1. added Ti atom in a-SiO2, charge state q = +3, lowest-energy site per supercell, averaged over supercells: r2SCAN (remark: this method missed its lab check; a learned potential made the glass) first-neighbour distance of the Ti atom 1.81 Å
2. added Ti atom in a-La2O3, charge state q = +4, lowest-energy site per supercell, averaged over supercells: r2SCAN (remark: this method missed its lab check; a learned potential made the glass) first-neighbour distance of the Ti atom 1.81 Å
3. added Ti atom in a-Al2O3, charge state q = 0, lowest-energy site per supercell, averaged over supercells: r2SCAN (remark: this method missed its lab check; a learned potential made the glass; charge or spin leaves the guest in some cells) first-neighbour distance of the Ti atom 2.03 Å